compound	system	functional	remark	result
free-standing Hf0.5Zr0.5O2 slab (parent phase: antipolar orthorhombic Pbca, orientation: (010), cation layers: 5)	indices based on a 10.0 × 5.2 × 5.1 Å unit cell, layered Hf/Zr ordering, bare surfaces	r²SCAN+rVV10	not checked against measurements; it may have no barrier to the lower form; only metastable	surface energy (mean of both faces) 2.08 J/m2; energy relative to the bulk monoclinic (P21/c) phase 681.8 meV per cation; energy above the lowest structure found for this film 53 meV per cation; magnitude of the difference between its faces' vacuum levels 0.88 eV
unsupported ultrathin film of rutile-phase SnO2 (P42/mnm) consisting of 6 cation planes parallel to (100)	2×1 surface unit cell, area 30 Å², HF adsorbed on both sides, 3 on each	LDA on r²SCAN+rVV10 geometries	not checked against measurements	surface energy (mean of both faces, relative to the crystal and free HF at 0 K) -1.09 J/m2; energy relative to the bulk rutile (P42/mnm) phase and free HF at 0 K -343.6 meV per cation; energy change from the bare film (per HF taken up, negative if favorable) -1.659 eV
free-standing θ-Al2O3(010) slab (C2/m) with 9 cation layers	pristine surface, indexed using lattice parameters 11.8, 2.9 and 5.6 Å	r²SCAN+rVV10	not checked against measurements	surface energy (mean of both faces) 2.15 J/m2; energy relative to the bulk α (corundum, R-3c) phase 553.8 meV per cation
isolated (10-10)-oriented La2O3 film with 8 cation layers, taken from the hexagonal P-3m1 structure	pristine surface, indexed using lattice parameters 3.9, 3.9 and 6.1 Å	r²SCAN on r²SCAN+rVV10 geometries	not checked against measurements	surface energy (mean of both faces) 1.43 J/m2; energy relative to the bulk hexagonal (P-3m1) phase 267.1 meV per cation; magnitude of the difference between its faces' vacuum levels 0.04 eV
free-standing ZrO2 slab (parent phase: antipolar orthorhombic Pbca, orientation: (211), cation layers: 5)	reference cell for hkl: 10.1 × 5.3 × 5.1 Å, adsorbate loading per face: 3 HF per 91 Å²	r²SCAN on r²SCAN+rVV10 geometries	not checked against measurements	surface energy (mean of both faces, relative to the crystal and free HF at 0 K) 0.19 J/m2; energy relative to the bulk monoclinic (P21/c) phase and free HF at 0 K 94.6 meV per cation; energy of the crystal that it was cut from relative to the bulk monoclinic (P21/c) phase 39.8 meV per cation; energy change from the bare film (per HF taken up, negative if favorable) -1.991 eV
a free-standing (112) film of 8 cation layers cut from tetragonal (P42/nmc) HfO2	indexed on a 3.6 × 3.6 × 5.2 Å cell, with 1 × (O replaced by NH) on each face per 36 Å² cell	PBEsol on r²SCAN+rVV10 geometries	not checked against measurements; it may have no barrier to the lower form; only metastable	surface energy (mean of both faces, relative to the crystal and free NH3 and H2O at 0 K) 1.96 J/m2; energy relative to the bulk monoclinic (P21/c) phase and free NH3 and H2O at 0 K 692.1 meV per cation
unsupported ultrathin film of rutile-phase GeO2 (P42/mnm) consisting of 4 cation planes parallel to (110)	2×1 surface unit cell, area 36 Å², HF adsorbed on both sides, 2 on each	one-shot HSE06 on r²SCAN+rVV10 orbitals and geometries	not checked against measurements	surface energy (mean of both faces, relative to the crystal and free HF at 0 K) -0.25 J/m2; energy relative to the bulk rutile (P42/mnm) phase and free HF at 0 K -69.0 meV per cation; energy change from the bare film (per HF taken up, negative if favorable) -1.424 eV